DFT results

When an O vacancy near the interface of amorphous La2O3 on amorphous SiO2 (1.8 Å into the amorphous La2O3 from interface 1) is calculated with HISS (remark: one site in one model; shallow levels aren't counted; the defect moves or rebonds away from this site; a lower structure may be missing), the equilibrium trap charge state with EF at Ev of a-La2O3 is 2 e and the stable charge q with the Fermi energy at the amorphous La2O3 conduction-band edge is 0.00 e.